{"compound": "tetragonal AgCa₃Pd₂", "space_group": "P4/mmm, no. 123", "system": "neutral calcium vacancy (V_Ca) (13-fold site), simulation box of 24 atoms", "method": "r2SCAN+SOC", "density of states N(E) averaged over approximately E_F ± 0.4 eV [states/eV per atom]": 0.360}
{"compound": "monoclinic CrS₆V₂", "space_group": "C2/m, no. 12", "system": "two-dimensional crystal, 1 layer thick", "method": "HSE06+D3(BJ)", "magnetic moment [μB per atom]": 0.47}
{"compound": "Bi2Sb2SeSTe4", "system": "sheet", "method": "GGA-PBEsol", "E_mix (reference: BiSbSeTe₂ and BiSbSTe₂ sheets of the same type) [meV atom⁻¹]": 2.235}
{"compound": "orthorhombic Ca₂O₄Sn", "space_group": "Pbam, no. 55", "system": "substitutional strontium impurity at the calcium site (Sr_Ca), 1 of 8 replaced", "method": "r²SCAN", "unit cell dimension a [Å]": 5.788, "b [Å]": 9.772, "c-axis lattice parameter [Å]": 3.280, "⟨d_NN⟩ (dopant site, 7-fold coordination) [Å]": 2.520, "relative change in mean atomic volume [%]": 1.780}
{"compound": "orthorhombic MgN₆", "space_group": "Fddd, no. 70", "method": "GGA-PBEsol", "remark": "doubtful: it relaxed to a cell whose proportions differ from the given one's by over 8%", "total (electronic + ionic) dielectric constant": 4.2}
{"compound": "monoclinic Ca₂LaO₆Ta(010) surface", "space_group": "C2/m, no. 12", "system": "t_film = 8.8 Å", "method": "r²SCAN", "remark": "doubtful: the cells may differ in a second way, such as a distortion that only some of them made, so their differences needn't come from the stated change", "computed lowest direct bandgap [eV]": 2.811}
{"compound": "rhombohedral AgCsF₆RbSc", "space_group": "R3, no. 146", "method": "SevenNet-l3i5 (machine-learned potential)", "θ_D from the mean sound velocity [K]": 219.1}
{"compound": "orthorhombic Cu₂La₂O₅(010) surface", "space_group": "Pbam, no. 55", "system": "t_film = 20.8 Å", "method": "GGA-PBEsol", "density of states N(E) averaged over approximately E_F ± 0.2 eV [states/eV per atom]": 0.316}